Calculated properties

crystal, space group, system, functional, remark, result
tetragonal MgLa2O4, "I4/mmm, No. 139", -, r2SCAN, -, mean atomic volume 13.5 Å³ per atom
trigonal ordered Hg0.5Zn0.5Se, "P3m1, No. 156", -, PBE, doubtful, c44 15.93 GPa; Voigt-Reuss-Hill Poisson ratio ν_VRH 0.340; longitudinal acoustic velocity (polycrystalline average) 3.295 km s⁻¹; polycrystalline transverse sound velocity 1.624 km s⁻¹; Debye temperature from elastic constants 180.8 K
monoclinic Cd2InAl3O8, "Cm, No. 8", -, PBEsol, -, cell length a 18.00 Å; unit-cell edge length b 3.201 Å; c-axis lattice parameter 5.587 Å; calculated density 5.695 g/cc; average nearest-neighbor distance ⟨dNN⟩ 1.948 Å; β (conventional cell) 96.47 deg
monoclinic ordered WSe1.5S0.5, "Cm, No. 8", (100) plane strained biaxially by +1.5%, GFN1-xTB (tight binding), -, mean atomic volume 18.7 Å³ per atom
rhombohedral MgZnSSe, "R3m, No. 160", -, rev-vdW-DF2, -, mean atomic volume 23.0 Å³ per atom
Cs3FeF5, P4/mbm, -, PBE+U, -, enthalpy of formation -2.79 eV/atom
tetragonal Mg2CdBiCl3, "P4/mmm, No. 123", -, PBE, -, bulk modulus 40 GPa
cubic Ca2NiMoO6, "Fm-3m, No. 225", -, PBEsol, -, enthalpy of formation -2.21 eV/atom
Ti6Fe16Sn7, Fm-3m, -, PBE, -, enthalpy of formation 0.06 eV/atom
PbSi3, R3m, -, PBEsol, -, mean atomic volume 24.3 Å³ per atom
Li2PdP2O7, Imma, -, vdW-DF-cx+U, -, computed lowest direct bandgap 0.869 eV
tetragonal AgInMo2O8, "I-4, No. 82", at 15 gigapascals, PBE, -, (V − V0)/V0 -11.74 %
InGaSeTe, P-6m2, -, PBE+D3(BJ), -, mean atomic volume 29.6 Å³ per atom
monoclinic Cd3ZnS3Se, "Pm, No. 6", +0.75% strain applied along the [010] axis, r2SCAN, -, distance from cadmium to the furthest atom in its first coordination sphere 2.665 Å; average transverse strain -0.252 %
hexagonal VMoN2, "P-6m2, No. 187", keeping the TiMoN2 lattice, PBE, -, DOS near EF (about ±0.2 eV) 0.506 states/eV per atom; average vF 3.978 10⁵ m/s
tetragonal LuBiAl2O6, "P4/mmm, No. 123", at 5 gigapascals, MACE-MPA-0+D3(BJ) (machine-learned potential), without LO-TO splitting, maximum zone-center phonon frequency (no LO-TO splitting) 820 cm^-1
tetragonal RuCo2NiSi8, "P4/mmm, No. 123", -, MACE-MPA-0 (machine-learned potential), -, Hill shear modulus 45.38 GPa; Young's modulus (Voigt–Reuss–Hill average) 125.4 GPa; c11 243.7 GPa; c12 117.5 GPa; c13 166.1 GPa; c33 205.8 GPa
SnGe2Sb2S6, R3m, -, rev-vdW-DF2, "doubtful: the average over energy may be far from the value at the Fermi level itself, and can even change the other way", DOS near EF (about ±0.4 eV) 0.193 states/eV per atom
CoCl2, -, "two-dimensional structure, uniaxial ε = +1.5% along the shortest lattice translation", PBEsol, -, average nearest-neighbor distance ⟨dNN⟩ 2.374 Å; out-of-plane distance between the outermost atoms 2.665 Å; shortest bond length from Co to its first coordination sphere 2.374 Å; distance from cobalt to the furthest atom in its first coordination sphere 2.390 Å; resulting in-plane strain in the transverse direction -1.427 %
HfRuSe4, P4/mmm, on the lattice of HfSnSe4, PBEsol, -, DOS near EF (about ±0.2 eV) 0.454 states/eV per atom
monoclinic ordered PbS0.875Se0.125, "P2/m, No. 10", (001) plane strained biaxially by -1.5%, MACE-MPA-0 (machine-learned potential), -, strain energy Es 2.605 meV per atom; average in-plane stress (σxx + σyy)/2 (tensile > 0) -1.012 GPa
Y2CdS4 thiospinel, -, (001) plane strained biaxially by +1.5%, PBEsol, doubtful, average high-frequency dielectric constant 6.441; zero-frequency electronic refractive index (directional average) 2.538
double perovskite Ba2NiMoO6, -, -, LAK, -, computed bandgap energy 2.34 eV
3C-GeC, -, -, PBEsol, doubtful: it includes the strain energy of another functional's geometry, total energy with respect to the Cm structure -304.9 meV per atom